{"compound": "Ca2HfZrO6", "space_group": "P4/mmm, #123", "system": "in the unit cell of Sr2HfZrO6", "method": "r2SCAN", "remark": "doubtful", "orientationally averaged effective hole mass (harmonic average) [m_0]": 1.349}
{"compound": "Ca2PF", "space_group": "P-3m1, #164", "method": "GLLB-SC", "remark": "doubtful", "orientationally averaged effective hole mass (harmonic average) [m_0]": 0.753}
{"compound": "SbTaF8", "space_group": "P2/m", "method": "PBE+D3(BJ)", "orientationally averaged effective hole mass (harmonic average) [m_0]": 1.349}
{"compound": "Y6ScGaN8", "space_group": "R-3m, #166", "method": "r2SCAN", "orientationally averaged effective hole mass (harmonic average) [m_0]": 0.506}
{"compound": "Sn2Ge2SeTe3", "system": "2D form", "method": "LDA", "remark": "doubtful: the gap is so narrow that the bands may be inverted", "orientationally averaged effective hole mass (harmonic average) [m_0]": 0.104}
{"compound": "ordered PbI0.25Br1.75", "space_group": "Cm, #8", "method": "AM05", "orientationally averaged effective hole mass (harmonic average) [m_0]": 1.371}
{"compound": "GeI2", "system": "2D form", "method": "MS2", "orientationally averaged effective hole mass (harmonic average) [m_0]": 0.817}
{"compound": "ordered AlP0.4As0.6", "space_group": "R3m, #160", "method": "PBEsol+D3", "orientationally averaged effective hole mass (harmonic average) [m_0]": 0.301}
{"compound": "GaAl2Sb3", "space_group": "I-4m2, #119", "method": "PBE", "orientationally averaged effective hole mass (harmonic average) [m_0]": 0.129}
{"compound": "BaFe2TiO6", "space_group": "R3, #146", "method": "PBE+U", "remark": "doubtful", "orientationally averaged effective hole mass (harmonic average) [m_0]": 1.556}
{"compound": "ordered Sc0.5Al0.5N", "space_group": "P3m1, #156", "system": "at 5 gigapascals", "method": "TASK", "orientationally averaged effective hole mass (harmonic average) [m_0]": 1.984}
{"compound": "KLaZr2O6", "space_group": "I-42m", "system": "+1.6% biaxial strain in the (001) plane, other dimensions held", "method": "revTPSS", "orientationally averaged effective hole mass (harmonic average) [m_0]": 1.352}
{"compound": "TaSbO5", "space_group": "I4mm, #107", "method": "r2SCAN", "remark": "doubtful", "orientationally averaged effective hole mass (harmonic average) [m_0]": 1.476}
{"compound": "MgGa2H8", "space_group": "P-3m1", "method": "r²SCAN+rVV10", "orientationally averaged effective hole mass (harmonic average) [m_0]": 1.245}
{"compound": "ScLuAl2O6", "space_group": "P21/c, #14", "method": "r2SCAN", "orientationally averaged effective hole mass (harmonic average) [m_0]": 1.284}
{"compound": "ordered Hf0.5Zr0.5O2", "space_group": "Cmmm, #65", "system": "+1.5% isotropic strain within the (001) plane", "method": "PBE", "orientationally averaged effective hole mass (harmonic average) [m_0]": 2.232, "strain energy Es [meV/atom]": 5.653, "average in-plane stress (σxx + σyy)/2 (tensile > 0) [GPa]": 4.880}